Calculated properties

Task: estimate the BEEF-vdW on rev-vdW-DF2 geometries result for an ordered monolayer of the carboxylic acid C12H24O3 (R-COOH → RCOO* + ½ H2, R = 11-hydroxyundecyl) on unmodified aluminum (111) (remark: this kind of calculation missed its lab check).
Answer: packing density with the lowest energy per molecule (out of 3.63, 4.15 and 4.84) 3.63 molecules/nm²

Q: What does r2SCAN+rVV10 on rev-vdW-DF2 geometries give for an ordered monolayer of the carboxylic acid C5H10O2 (R-COOH → RCOO* + ½ H2, R = butyl) on unmodified niobium (110) (remark: this kind of calculation missed its lab check; at one density or more, a carboxylate has bent over, and binds through its carbon too)?
A: The packing density with the lowest energy per molecule (out of 3.72, 4.34 and 5.21) is 3.72 molecules/nm².

Q: What does rev-vdW-DF2 give for an ordered monolayer of the amine C6H7N (R-NH2 → RNH2*, R = phenyl) on bare tetragonal SrTiO3(001), TiO2-ended (remark: this kind of calculation missed its lab check; at one density or more, not every molecule is bonded to the surface)?
A: The packing density with the lowest energy per molecule (out of 2.2, 3.3 and 4.95) is 2.20 molecules/nm².

Task: estimate the optB88-vdW on rev-vdW-DF2 geometries result for an ordered monolayer of C6H6O (R-OH → RO* + H*, R = phenyl, H* on a surface anion) on Al2O3(1-102) (α phase, clean surface) (remark: this kind of calculation missed its lab check).
Answer: packing density with the lowest energy per molecule (out of 2.74 and 4.11) 2.74 molecules/nm²

Task: estimate the rev-vdW-DF2 result for an ordered monolayer of the phosphonic acid C12H24F3O3P (R-PO(OH)2 → RPO3H* + ½ H2, R = 12,12,12-trifluorododecyl) on bare Ta(110) (remark: this kind of calculation missed its lab check).
Answer: packing density with the lowest energy per molecule (out of 3.26, 3.72 and 4.35) 3.26 molecules/nm²

Task: estimate the rev-vdW-DF2 result for an ordered monolayer of the aminosilane C15H35NSi (O-H* + R-SiMe2(NMe2) → O-SiMe2R* + HNMe2, R = undecyl) on 4H-SiC(0001) slab whose top Si atoms each carry one OH (remark: this kind of calculation missed its lab check; on the hexagonally stacked one of this polytype's two terraces; at one density or more, the reference surface relaxed to a lower form).
Answer: packing density with the lowest energy per molecule (out of 2.04, 2.44 and 3.05) 2.04 molecules/nm²

Q: What does r2SCAN+rVV10 on rev-vdW-DF2 geometries give for an ordered monolayer of the phosphonic acid C4H11O3P (R-PO(OH)2 → RPO3H* + H*, R = butyl, H* on a surface anion) on unmodified ZrO2(001) in the monoclinic phase (remark: this kind of calculation missed its lab check; at one density or more, protons moved, so the layer isn't quite the equation's product; at one density or more, includes a rearrangement of the surface)?
A: The packing density with the lowest energy per molecule (out of 2.48 and 3.73) is 2.48 molecules/nm².

Q: What does BEEF-vdW on rev-vdW-DF2 geometries give for an ordered monolayer of the alcohol C8H18O (R-OH → RO* + H*, R = octyl, H* on a surface anion) on clean RuO2(110) surface (remark: this kind of calculation missed its lab check; r2SCAN+rVV10's magnetism here may be an artefact; at one density or more, protons moved, so the layer isn't quite the equation's product; at one density or more, without spin, though the layer may be magnetic)?
A: The packing density with the lowest energy per molecule (out of 2.55, 3.4 and 5.1) is 2.55 molecules/nm².

Task: estimate the BEEF-vdW on rev-vdW-DF2 geometries result for an ordered monolayer of the carboxylic acid C5H10O2 (R-COOH → RCOO* + H*, R = butyl, H* on a surface anion) on bare wurtzite ZnO(10-10) (remark: this kind of calculation missed its lab check).
Answer: packing density with the lowest energy per molecule (out of 2.98, 3.98 and 4.47) 2.98 molecules/nm²

Task: estimate the optB88-vdW on rev-vdW-DF2 geometries result for an ordered monolayer of the alcohol C10H5F17O (R-OH → RO* + ½ H2, R = 1H,1H,2H,2H-perfluorodecyl) on bare W(110) (remark: this kind of calculation missed its lab check).
Answer: packing density with the lowest energy per molecule (out of 2.36, 2.83 and 3.54) 2.83 molecules/nm²

Task: estimate the BEEF-vdW on rev-vdW-DF2 geometries result for an ordered monolayer of the alcohol C10H5F17O (R-OH → RO* + ½ H2, R = 1H,1H,2H,2H-perfluorodecyl) on bare Rh(111) (remark: this kind of calculation missed its lab check).
Answer: packing density with the lowest energy per molecule (out of 2.3, 2.68 and 3.22) 2.68 molecules/nm²

Task: estimate the optB88-vdW on rev-vdW-DF2 geometries result for an ordered monolayer of the carboxylic acid C13H23F3O2 (R-COOH → RCOO* + H*, R = 12,12,12-trifluorododecyl, H* on a surface anion) on clean GaN(10-10) surface (remark: this kind of calculation missed its lab check).
Answer: packing density with the lowest energy per molecule (out of 2.43, 3.04 and 4.06) 3.04 molecules/nm²

Q: What does rev-vdW-DF2 give for an ordered monolayer of the alcohol C8H18O (R-OH → RO* + ½ H2, R = octyl) on unmodified gold (111) (remark: this kind of calculation missed its lab check; without the herringbone reconstruction)?
A: The packing density with the lowest energy per molecule (out of 3.92, 4.58 and 5.49) is 4.58 molecules/nm².

Task: estimate the optB88-vdW on rev-vdW-DF2 geometries result for an ordered monolayer of the amine C12H27N (R-NH2 → RNH2*, R = dodecyl) on bare WC(0001), ending in W (remark: this kind of calculation missed its lab check).
Answer: packing density with the lowest energy per molecule (out of 3.9, 4.55 and 5.47) 3.90 molecules/nm²

Task: estimate the BEEF-vdW on rev-vdW-DF2 geometries result for an ordered monolayer of the alkyne C10H18 (Si-H* + R-C≡CH → Si-CH=CHR*, R = octyl) on Si(110), with one H on each top Si atom (remark: this kind of calculation missed its lab check).
Answer: packing density with the lowest energy per molecule (out of 3.19 and 4.79) 3.19 molecules/nm²

Q: What does r2SCAN+rVV10 on rev-vdW-DF2 geometries give for an ordered monolayer of the thiol C12H26S (R-SH → RS* + H*, R = dodecyl, H* on a surface anion) on clean β-Ga2O3(010) (remark: this kind of calculation missed its lab check; at one density or more, includes a rearrangement of the surface)?
A: The packing density with the lowest energy per molecule (out of 1.46, 2.91 and 4.37) is 1.46 molecules/nm².

Task: estimate the optB88-vdW on rev-vdW-DF2 geometries result for an ordered monolayer of the alkyne C8H6 (R-C≡CH → RCC* + ½ H2, R = phenyl) on unmodified copper (100) (remark: this kind of calculation missed its lab check).
Answer: packing density with the lowest energy per molecule (out of 3.94, 4.51 and 5.26) 3.94 molecules/nm²

Task: estimate the BEEF-vdW on rev-vdW-DF2 geometries result for an ordered monolayer of the carboxylic acid C13H23F3O2 (R-COOH → RCOO* + ½ H2, R = 12,12,12-trifluorododecyl) on bare Ir(111) (remark: this kind of calculation missed its lab check).
Answer: packing density with the lowest energy per molecule (out of 3.14, 3.93 and 4.49) 3.14 molecules/nm²

Q: What does BEEF-vdW on rev-vdW-DF2 geometries give for an ordered monolayer of the sulfonic acid C6H6O3S (R-SO3H → RSO3* + ½ H2, R = phenyl) on bare Ni(111) (remark: this kind of calculation missed its lab check)?
A: The packing density with the lowest energy per molecule (out of 3.21, 3.85 and 4.81) is 3.21 molecules/nm².

Q: What does optB88-vdW on rev-vdW-DF2 geometries give for an ordered monolayer of the carboxylic acid C12H25NO2 (R-COOH → RCOO* + H*, R = 11-aminoundecyl, H* on a surface anion) on unmodified HfO2(001) in the monoclinic phase (remark: this kind of calculation missed its lab check; at one density or more, includes a rearrangement of the surface)?
A: The packing density with the lowest energy per molecule (out of 2.53 and 3.79) is 2.53 molecules/nm².

Task: estimate the rev-vdW-DF2 result for an ordered monolayer of the amine C8H19N (R-NH2 → RNH2*, R = octyl) on bare Pd(111) (remark: this kind of calculation missed its lab check; r2SCAN+rVV10's magnetism here may be an artefact).
Answer: packing density with the lowest energy per molecule (out of 3.81, 4.36 and 5.09) 3.81 molecules/nm²

Task: estimate the r2SCAN+rVV10 on rev-vdW-DF2 geometries result for an ordered monolayer of the carboxylic acid C9H18O2 (R-COOH → RCOO* + H*, R = octyl, H* on a surface anion) on bare SnO2(110) in the rutile structure (remark: this kind of calculation missed its lab check; sensitive to the slab's thickness; at one density or more, not every molecule is bonded to the surface; at one density or more, protons moved, so the layer isn't quite the equation's product).
Answer: packing density with the lowest energy per molecule (out of 2.33, 3.11 and 4.66) 2.33 molecules/nm²

Q: What does optB88-vdW on rev-vdW-DF2 geometries give for an ordered monolayer of the carboxylic acid C7HF5O2 (R-COOH → RCOO* + H*, R = pentafluorophenyl, H* on a surface anion) on bare AlN(10-10) (remark: this kind of calculation missed its lab check)?
A: The packing density with the lowest energy per molecule (out of 2.59, 3.24 and 4.32) is 3.24 molecules/nm².

Q: What does r2SCAN+rVV10 on rev-vdW-DF2 geometries give for an ordered monolayer of the alcohol C10H5F17O (R-OH → RO* + ½ H2, R = 1H,1H,2H,2H-perfluorodecyl) on clean RuAl(110) surface (remark: this kind of calculation missed its lab check; r2SCAN+rVV10's magnetism here may be an artefact)?
A: The packing density with the lowest energy per molecule (out of 2.28, 2.66 and 3.19) is 3.19 molecules/nm².

Q: What does optB88-vdW on rev-vdW-DF2 geometries give for an ordered monolayer of the carboxylic acid C12H25NO2 (R-COOH → RCOO* + ½ H2, R = 11-aminoundecyl) on unmodified platinum (111) (remark: this kind of calculation missed its lab check)?
A: The packing density with the lowest energy per molecule (out of 3.75, 4.28 and 5) is 5.00 molecules/nm².

Q: What does rev-vdW-DF2 give for an ordered monolayer of the phosphonic acid C6H2F5O3P (R-PO(OH)2 → RPO3H* + ½ H2, R = pentafluorophenyl) on unmodified ruthenium (0001) (remark: this kind of calculation missed its lab check)?
A: The packing density with the lowest energy per molecule (out of 2.65, 3.17 and 3.97) is 3.97 molecules/nm².

Task: estimate the r2SCAN+rVV10 on rev-vdW-DF2 geometries result for an ordered monolayer of the phosphonic acid C12H27O3P (R-PO(OH)2 → RPO3H* + ½ H2, R = dodecyl) on bare θ-TaN(0001), ending in Ta (remark: this kind of calculation missed its lab check; at one density or more, a head's P has sunk onto the metal, so it's no plain phosphonate; at one density or more, a packing with broken molecules is lower, so the layer may not last; at one density or more, a proton has passed between the heads, so the equation gives their average form; at one density or more, a packing that reacted further is lower, so the layer may not last).
Answer: packing density with the lowest energy per molecule (out of 3.36, 3.84 and 4.48) 3.84 molecules/nm²

Q: What does optB88-vdW on rev-vdW-DF2 geometries give for an ordered monolayer of the phosphonic acid C6H7O3P (R-PO(OH)2 → RPO3H* + ½ H2, R = phenyl) on clean NiAl(110) surface (remark: this kind of calculation missed its lab check)?
A: The packing density with the lowest energy per molecule (out of 3.46 and 4.33) is 3.46 molecules/nm².

Q: What does r2SCAN+rVV10 on rev-vdW-DF2 geometries give for an ordered monolayer of the thiol C7H8S (R-SH → RS* + H*, R = benzyl, H* on a surface anion) on bare rutile TiO2(110) (remark: this kind of calculation missed its lab check; sensitive to the slab's thickness; at one density or more, not every molecule is bonded to the surface; at one density or more, protons moved, so the layer isn't quite the equation's product)?
A: The packing density with the lowest energy per molecule (out of 2.61, 3.49 and 5.23) is 3.49 molecules/nm².

Task: estimate the r2SCAN+rVV10 on rev-vdW-DF2 geometries result for an ordered monolayer of the phosphonic acid C8H19O3P (R-PO(OH)2 → RPO3H* + ½ H2, R = octyl) on bare Ti(0001) (remark: this kind of calculation missed its lab check; r2SCAN+rVV10's magnetism here may be an artefact; at one density or more, without spin, though the layer may be magnetic; at one density or more, a packing with broken molecules is lower, so the layer may not last; at one density or more, a packing that reacted further is lower, so the layer may not last).
Answer: packing density with the lowest energy per molecule (out of 3.37, 3.85 and 4.49) 4.49 molecules/nm²